[r2SCAN] Ca1 Cu5 In1 [R-3m]: colour CIELAB (L*) = 85, colour CIELAB (a*) = 5, colour CIELAB (b*) = 9, colour CIELAB (C*) = 10
[r2SCAN+rVV10] Ba2 Ge2 O1 Sc2 [I4/mmm]: colour CIELAB (L*) = 68, colour CIELAB (a*) = -4, colour CIELAB (b*) = 2, colour CIELAB (C*) = 4
[r2SCAN] BaRu2B2 [I4/mmm]: colour CIELAB (L*) = 68, colour CIELAB (a*) = 2, colour CIELAB (b*) = 3, colour CIELAB (C*) = 4
[r2SCAN] Al2 B1 Ni6 [Fm-3m]: colour CIELAB (L*) = 80, colour CIELAB (a*) = 4, colour CIELAB (b*) = 10, colour CIELAB (C*) = 11
[r2SCAN] Rh3 Y1 [R-3m]: colour CIELAB (L*) = 84, colour CIELAB (a*) = 1, colour CIELAB (b*) = 4, colour CIELAB (C*) = 4
[r2SCAN] Al1 H1 Pu1 Si1 [P-6m2]: colour CIELAB (L*) = 73, colour CIELAB (a*) = -2, colour CIELAB (b*) = -2, colour CIELAB (C*) = 3
[r2SCAN] Au1 Hf6 Sb2 [P-62m]: colour CIELAB (L*) = 77, colour CIELAB (a*) = 0.00, colour CIELAB (b*) = 3, colour CIELAB (C*) = 3
[r2SCAN] Ag1 Cu1 Zn1 Zr1 [F-43m]: colour CIELAB (L*) = 71, colour CIELAB (a*) = 4, colour CIELAB (b*) = -3, colour CIELAB (C*) = 5
[r2SCAN] Mg2 Rh4 Si3 [Cmce]: colour CIELAB (L*) = 75, colour CIELAB (a*) = 3, colour CIELAB (b*) = 1, colour CIELAB (C*) = 3
[r2SCAN] V2NiB2 [P4/mbm]: colour CIELAB (L*) = 77, colour CIELAB (a*) = 0.00, colour CIELAB (b*) = 3, colour CIELAB (C*) = 3
[r2SCAN] NbPd8 [I4/mmm]: colour CIELAB (L*) = 84, colour CIELAB (a*) = 0.00, colour CIELAB (b*) = -2, colour CIELAB (C*) = 2
[r2SCAN] La3 N6 Ta2 [I4/mmm]: colour CIELAB (L*) = 59, colour CIELAB (a*) = -7, colour CIELAB (b*) = -1, colour CIELAB (C*) = 7
[r2SCAN] Pd2 Sr1 Zn5 [Immm]: colour CIELAB (L*) = 92, colour CIELAB (a*) = -2, colour CIELAB (b*) = 8, colour CIELAB (C*) = 8
[r2SCAN] Al1 In3 Sr2 Zn4 [P-4m2]: colour CIELAB (L*) = 81, colour CIELAB (a*) = -1, colour CIELAB (b*) = 4, colour CIELAB (C*) = 4
[r2SCAN] Ca2Rh3CuAs4 [P-4m2]: colour CIELAB (L*) = 74, colour CIELAB (a*) = 3, colour CIELAB (b*) = 14, colour CIELAB (C*) = 14
[r2SCAN] Al1 Cu4 Sc1 Ti1 Zn1 [P4/mmm]: colour CIELAB (L*) = 71, colour CIELAB (a*) = 4, colour CIELAB (b*) = 3, colour CIELAB (C*) = 6
[r2SCAN] Au4 In1 La2 Si3 [P-4m2]: colour CIELAB (L*) = 79, colour CIELAB (a*) = -2, colour CIELAB (b*) = 4, colour CIELAB (C*) = 5
[r2SCAN+U] SrFeF6 [R-3m]: colour CIELAB (L*) = 34, colour CIELAB (a*) = -2, colour CIELAB (b*) = 13, colour CIELAB (C*) = 13
[r2SCAN] Al1 In1 Sc2 [Pmmm]: colour CIELAB (L*) = 75, colour CIELAB (a*) = 1, colour CIELAB (b*) = 0.00, colour CIELAB (C*) = 1
[r2SCAN] Ca2InSn [P21/m]: colour CIELAB (L*) = 74, colour CIELAB (a*) = 2, colour CIELAB (b*) = -1, colour CIELAB (C*) = 2
[r2SCAN] Cu1 Ir1 Zn2 [Pmmn]: colour CIELAB (L*) = 82, colour CIELAB (a*) = 1, colour CIELAB (b*) = 8, colour CIELAB (C*) = 8
[r2SCAN] Ir2 Ti1 Zn1 [Fm-3m]: colour CIELAB (L*) = 79, colour CIELAB (a*) = 3, colour CIELAB (b*) = 8, colour CIELAB (C*) = 8
[r2SCAN] In1 Pt5 Si1 [P4/mmm]: colour CIELAB (L*) = 81, colour CIELAB (a*) = 1, colour CIELAB (b*) = -1, colour CIELAB (C*) = 1
[r2SCAN] Ag1 Pd2 Sr1 [R-3m]: colour CIELAB (L*) = 80, colour CIELAB (a*) = 1, colour CIELAB (b*) = 4, colour CIELAB (C*) = 4